Simulation summary

Formula, Space group, Case, Method, V_rel(pair) − ΣV_rel(isolated defects) [Å3], Maximum host-atom displacement [angstrom], QTAIM atomic charge q(Al) [e], Nearest Al–Cu separation [angstrom], Offset Δr(Al) from the lattice site [angstrom], QTAIM atomic charge q(C) [e]
copper, "Fm-3m, cubic", "substitutional-interstitial Al-C pair (Al on the Cu site), 4.04 Å pair in a 108-site cell, 1 host atom common to both first shells, C–Cu coordination number 6", DFT-r2SCAN, 0.0, 0.13, 1.76, 2.50, 0.04, -0.94